Simulation summary

| compound | case | theory | electron affinity [eV] |
|---|---|---|---|
| (001) scheelite-type gadolinium vanadate surface | 8.5 Å thin film | DFT-PBEsol | 4.44 |